{"formula": "tetragonal Co5Se8", "sg": "#119", "xc": "HISS", "DOS within ~0.4 eV of EF [states/eV per atom]": 0.239}
{"formula": "trigonal Mg3Cd2Zn3O8", "sg": "#156", "case": "V_Zn (q = 0) (site 2 of 3), 48-site supercell", "xc": "PBEsol+D3(BJ)", "remark": "doubtful: the moment doesn't fit the electron count, so bands are partly filled on this k-mesh", "cell spin magnetic moment [Bohr magnetons]": 1.62, "maximum site-projected spin moment [Bohr magnetons]": 0.372}